Calculated properties

bare molybdenum(110) versus amorphous InGaZnO₄, OH coverage 6.9 nm⁻², initial uptake of MoO2Cl2 with no inhibitor, precursor at 10 Pa | transition-state theory on r²SCAN+rVV10 (no better than guessing on published processes) (remark: this method missed its lab check on sticking probabilities; first steps on ideal surfaces, not a film's selectivity; one patch of a glass that a learned potential made; the slab has a lower form; this approach missed its lab check on selectivity; uptake on InGaZnO4 may be too high; uptake on Mo(110) may be too high) | log10 of the uptake rate on Mo(110) over that on InGaZnO4 (250 °C): 0.0